- non-crystalline SiBCN with 8 atom % H (represented by Si$_{28}$B$_{24}$N$_{54}$C$_8$H$_{10}$), reaction B-N + H2O → B-OH + H-N of one molecule with one B-N bond, at one 1.49 Å bond picked as typical, with the attacked B bonded to 2 N and 1 C, and the leaving N to 1 B and 2 Si at angles of 104° and 129° to the bond, with the molecule beside it, before it reacts: r²SCAN+rVV10 (remark: the glass is a bond-switching model) Bader charge on the attacked B atom 2.17 e, net Bader charge on the departing N -2.29 e, Bader charge of the oxygen from the molecule -1.26 e, partial charge (Bader) on the transferred H 0.60 e
- borophosphosilicate glass with a 3:2:14 molar ratio of boron to phosphorus to silicon (model composition Si$_{28}$B$_6$P$_4$O$_{75}$), reaction B-O + NH3 → B-NH2 + H-O of one molecule with one B-O bond, at one 1.38 Å bond picked for a low transition state, with the attacked B bonded to 3 O, and the leaving O to 1 B and 1 P at an angle of 140° to the bond, before the molecule comes: r²SCAN+rVV10 (remark: the glass is a bond-switching model) Bader charge on the attacked B atom 2.44 e, net Bader charge on the departing O -1.59 e
- borosilicate glass (BSG) with 4 B atoms per 15 Si atoms (Si$_{30}$B$_8$O$_{72}$ cell), reaction B-O + NH3 → B-NH2 + H-O of one molecule with one B-O bond, at one 1.36 Å bond picked as typical, with the attacked B bonded to 3 O, and the leaving O to 1 B and 1 Si at an angle of 145° to the bond, before the molecule comes: r²SCAN+rVV10 (remark: the glass is a bond-switching model) Bader charge on the attacked B atom 2.43 e, net Bader charge on the departing O -1.63 e
- sp²-bonded amorphous BN, reaction B-N + H2 → B-H + H-N of one molecule with one B-N bond, one typical site with d(B–N) = 1.46 Å, CN(attacked B) = 3 N, CN(leaving N) = 3 B, ∠B–N–B = 119° and 129° to this bond, evaluated in the reactant complex: r²SCAN+rVV10 (remark: the glass is a bond-switching model) Bader charge on the attacked B atom 2.26 e, net Bader charge on the departing N -2.28 e, AIM charge on the attacking hydrogen atom from the reactant molecule -0.03 e, partial charge (Bader) on the transferred H 0.02 e